Computed values

At the ωB97M-V//ωB97X-D3(BJ) level, dissociative ionization of gas-phase LaH₂(OH) by electron impact to give LaH(OH)⁺ + H + 2e⁻ (remark: not checked against measurements) shows a 0 K thermochemical limit for the reaction of 8.13 eV.
At the RPBE//rev-vdW-DF2 level, the reaction Ru(C6H6)* + O* → Ru* + cyclo[CH(O)CHCHCHCHCH]* on Ru(10-15) (remark: this method puts whole depositions too far uphill) shows a reaction energy for separately adsorbed reactants and products of 1.78 eV.
At the rev-vdW-DF2 level, W(CH₃)₆* → W(CH₂)(CH₃)₅* + H* on W(110) (remark: this method missed its lab check; a reactant or product has no intact minimum) shows an E_TS − E_IS, with the adsorbed reactant as initial state of 0.41 eV and an apparent activation energy relative to the gas-phase reactant of -0.43 eV.
According to GGA-PBEsol, w-AlN:Gd with Gd at 33.3% of cation sites ((0001) film at 0% biaxial strain, one quasi-random Al32Gd16N48 cell, uniform polarization reversal through the layered hexagonal structure) (remark: not checked against measurements) has a polarisation switching barrier of 341.6 meV per formula unit and a total energy change on polarization reversal with the dopant configuration frozen of 2.2 meV per formula unit.